Simulation summary

Within r2SCAN+D3(BJ), the potassium gold bromide K2AuBr4 (space group P4/mmm, No. 123) is found to have a density of electronic states g(E) within roughly 0.4 eV on either side of the Fermi level of 0.300 states/eV per atom. Sr incorporated on the Ca sublattice (SrCa) in AlCaGa2InIr (space group Pmma, No. 51) (on 1 of 4 sublattice sites) was studied in r2SCAN+rVV10, where its density of electronic states g(E) within roughly 0.4 eV on either side of the Fermi level equals 0.250 states/eV per atom.